Formula  Symmetry  Method  Calculated onset above band gap [eV]  Onset of direct absorption at 10 per μm [eV]  Direct absorption at 589 nm [per μm]  Efficiency of an ideal solar cell 0.5 μm thick by direct absorption [%]
Bi2ZnO5  Pbca  r2SCAN shifted to the HSE06 gap  0.43  2.53  2.1  19.8